Calculated properties

* MgHfO₃ (magnesium hafnate) [R3̄, #148], fixed CdHfO₃ cell: r2SCAN+D3(BJ) lowest optical phonon at the zone centre (negative if imaginary) 97.96 cm⁻¹, mean electronic relative permittivity 3.667, long-wavelength refractive index (mean over directions) 1.915, birefringence (extraordinary less ordinary index) -0.132
* MoP₂ (molybdenum diphosphide) [C2/m, #12], P = 3 GPa: DFT (r2SCAN) lowest optical phonon at the zone centre (negative if imaginary) 189.8 cm⁻¹